First-principles data

Q: What does r2SCAN+rVV10//rev-vdW-DF2 give for adsorbed CH<sub>3</sub>CH<sub>2</sub>CHC on Sc–Si-terminated ScSi(010) (lattice constants ordered c < a < b) (remark: the same calculation in rev-vdW-DF2 missed its lab check; the program warned about an electronic state)?
A: The formation energy with CH<sub>4</sub>(g) and H<sub>2</sub>(g) as reference states is 3.83 eV.

Task: estimate the LAK on r2SCAN geometries result for an In atom (bonded to 5 O; 3.66 Å from the defect) at an O vacancy holding one H (charge +1; as H on metal; the missing O was bonded to 1 In and 2 Ga; nearest metals Ga at 2.1 Å, In at 2.3 Å, Ga at 2.7 Å, Ga at 3.3 Å and In at 3.5 Å) in a-InGaO (In:Ga = 3:1) (remark: such values missed their lab check, which had only other elements; a learned potential made the glass).
Answer: C_Q(¹¹⁵In) 314 MHz

Q: What does r2SCAN+rVV10 give for Ti single atom on pristine 1T-phase PtS<sub>2</sub> monolayer, free-standing (remark: this method missed its lab check; may not be converged)?
A: The transition-state energy for penetration relative to the free atom is -3.71 eV and the saddle-point energy for Ti permeation through the sheet, relative to bulk Ti is 1.16 eV.

Q: What does rev-vdW-DF2//r2SCAN+rVV10 give for the reaction O-H* + MoCl5 → O-MoCl4* + HCl at a full inhibitor layer of bis(dimethylamino)dimethylsilane (bound by SiMe2(NMe2)2 + H* → SiC4H12N* + C2H7N; 1.8 per nm²), less one molecule per cell, on a-Al<sub>2</sub>O<sub>3</sub> (7.2 OH/nm²) (1.11 nm² cell) (remark: not checked against measurements; one patch of a glass that a learned potential made; the slab has a lower form)?
A: The transition-state energy relative to the separated reactants is -1.01 eV, the surface reaction barrier starting from the adsorbed state is 0.48 eV, the ΔE<sub>TS</sub> = E<sub>TS</sub>(with inhibitor) − E<sub>TS</sub>(without inhibitor), best site on each surface is 0.01 eV, the final-state energy with products adsorbed, relative to reactants at infinite separation is -1.83 eV and the ΔE<sub>rxn</sub> (separated reactants → separated products) is -1.40 eV.